Calculated properties

Calculations on an In atom (bonded to 6 O; 3.67 Å from the defect) at an O vacancy (charge +2; the missing O was bonded to 2 In and 2 Zn; nearest metals Zn at 2.1 Å, In at 2.4 Å, Zn at 2.5 Å, In at 2.7 Å and In at 3.2 Å) in amorphous ternary oxide containing indium and zinc in a mole ratio of 2 to 1 with DFT (r2SCAN) (remark: such values missed their lab check, which had only other elements; a learned potential made the glass) yield a quadrupole coupling constant C_Q of ¹¹⁵In of 110 MHz and a quadrupole asymmetry parameter η of 0.47.
With DFT (r2SCAN), we obtain for an In atom (bonded to 6 O at 2.11 to 2.59 Å) in amorphous In-Ga-Zn oxide (In:Ga:Zn = 3:2:1) (defect-free, quenched sample 6) (remark: such values missed their lab check, which had only other elements; a learned potential made the glass) a quadrupole coupling constant C_Q of ¹¹⁵In of 178 MHz and a quadrupole asymmetry parameter η of 0.63.
With HSE06 on r2SCAN geometries, we obtain for an In atom (bonded to 5 O; to 6 O without the defect; 3.01 Å from the defect) at an O vacancy holding one H (charge +1; as H on metal; the missing O was bonded to 2 In and 2 Zn; nearest metals In at 1.9 Å, Zn at 2.0 Å, Zn at 2.2 Å, In at 3.0 Å and Ga at 3.0 Å) in In-Ga-Zn oxide (amorphous, 1:1:4 metal atomic ratio) (remark: such values missed their lab check, which had only other elements; a learned potential made the glass) a quadrupole coupling constant C_Q of ¹¹⁵In of 227 MHz.
With HSE06 on r2SCAN geometries, we obtain for an In atom (bonded to 5 O at 2.08 to 2.30 Å) in In-Ga-Zn oxide (amorphous, 3:1:1 metal atomic ratio) (defect-free quenched configuration #5) (remark: such values missed their lab check, which had only other elements; a learned potential made the glass) a quadrupole coupling constant C_Q of ¹¹⁵In of -164 MHz.
Calculations on an In atom (with a share of the trapped electrons; neighbours O at 2.14, 2.31, 2.31 and 2.45 Å; nearest metal In at 2.91 Å; 4.28 Å from the defect) at interstitial H (charge -1; as a hydroxyl; nearest metals Ga at 2.7 Å, Ga at 2.7 Å, In at 2.8 Å, In at 2.8 Å and Ga at 3.2 Å) in amorphous ternary oxide containing indium and gallium in a mole ratio of 3 to 1 with DFT (r2SCAN) (remark: such values missed their lab check, which had only other elements; a learned potential made the glass; metals trap two of the electrons, and in HSE06 such forms are almost never as stable as charge +1; includes a lasting rearrangement of the glass; the sign means little, as η is near 1) yield a quadrupole coupling constant C_Q of ¹¹⁵In of 332 MHz and a quadrupole asymmetry parameter η of 0.99.
With HSE06 on r2SCAN geometries, we obtain for an In atom (bonded to 5 O; 2.10 Å from the defect) at an O vacancy (charge +2; the missing O was bonded to 3 In; nearest metals In at 2.0 Å, In at 2.1 Å, In at 2.2 Å, In at 3.4 Å and In at 3.6 Å) in glassy In2O3 (remark: such values missed their lab check, which had only other elements; a learned potential made the glass) a quadrupole coupling constant C_Q of ¹¹⁵In of -188 MHz.
With DFT (r2SCAN), we obtain for an In atom (bonded to 5 O; 3.74 Å from the defect) (the higher in coupling of 2 such) at an O vacancy holding two H (charge 0; as two H on metals; the missing O was bonded to 2 In and 1 Ga; nearest metals Ga at 1.9 Å, In at 2.0 Å, In at 2.1 Å, In at 3.4 Å and In at 3.8 Å) in amorphous ternary oxide containing indium and gallium in a mole ratio of 2 to 1 (remark: such values missed their lab check, which had only other elements; a learned potential made the glass; the structure isn't a minimum in HSE06; includes a lasting rearrangement of the glass; the sign means little, as η is near 1) a quadrupole coupling constant C_Q of ¹¹⁵In of 358 MHz and a quadrupole asymmetry parameter η of 0.97.
With HSE06 on r2SCAN geometries, we obtain for an In atom (bonded to 6 O at 2.10 to 2.44 Å) in amorphous In-Zn oxide (In:Zn = 5:1) (defect-free, quenched sample 4) (remark: such values missed their lab check, which had only other elements; a learned potential made the glass) a quadrupole coupling constant C_Q of ¹¹⁵In of 200 MHz.
With DFT (r2SCAN), we obtain for an In atom (bonded to 6 O; 3.40 Å from the defect) at interstitial H (charge -1; as a hydroxyl; nearest metals Zn at 2.3 Å, In at 2.6 Å, In at 2.6 Å, Zn at 2.9 Å and In at 3.0 Å) in amorphous In-Ga-Zn oxide (In:Ga:Zn = 4:1:1) (remark: such values missed their lab check, which had only other elements; a learned potential made the glass; it may ionize in a larger cell; metals trap two of the electrons, and in HSE06 such forms are almost never as stable as charge +1) a quadrupole coupling constant C_Q of ¹¹⁵In of -187 MHz and a quadrupole asymmetry parameter η of 0.52.
Calculations on an In atom (bonded to 5 O; 3.40 Å from the defect) at an O vacancy (charge 0; the missing O was bonded to 2 In and 2 Ga; nearest metals In at 2.0 Å, Ga at 2.0 Å, Ga at 2.4 Å, In at 2.9 Å and In at 3.4 Å) in amorphous ternary oxide containing indium and gallium in a mole ratio of 1 to 1 with LAK on r2SCAN geometries (remark: such values missed their lab check, which had only other elements; a learned potential made the glass) yield a quadrupole coupling constant C_Q of ¹¹⁵In of -105 MHz.
Calculations on an In atom (bonded to 5 O; 3.35 Å from the defect) at interstitial H (charge +1; as a hydroxyl; nearest metals Ga at 2.5 Å, In at 2.6 Å, In at 2.6 Å, In at 2.8 Å and Zn at 3.2 Å) in In-Ga-Zn oxide (amorphous, 2:3:1 metal atomic ratio) with LAK on r2SCAN geometries (remark: such values missed their lab check, which had only other elements; a learned potential made the glass; includes a lasting rearrangement of the glass) yield a quadrupole coupling constant C_Q of ¹¹⁵In of 255 MHz.
With LAK on r2SCAN geometries, we obtain for an In atom (bonded to 6 O; 2.67 Å from the defect) at interstitial H (charge -1; as a hydroxyl; nearest metals In at 2.7 Å, In at 2.8 Å, Zn at 2.9 Å, In at 3.2 Å and In at 3.3 Å) in In-Ga-Zn oxide (amorphous, 10:1:1 metal atomic ratio) (remark: such values missed their lab check, which had only other elements; a learned potential made the glass; it may ionize in a larger cell; metals trap two of the electrons, and in HSE06 such forms are almost never as stable as charge +1) a quadrupole coupling constant C_Q of ¹¹⁵In of 182 MHz.
With HSE06 on r2SCAN geometries, we obtain for an In atom (bonded to 5 O at 2.06 to 2.28 Å) in In-Ga-Zn oxide (amorphous, 2:1:3 metal atomic ratio) (defect-free quenched configuration #4) (remark: such values missed their lab check, which had only other elements; a learned potential made the glass) a quadrupole coupling constant C_Q of ¹¹⁵In of -144 MHz.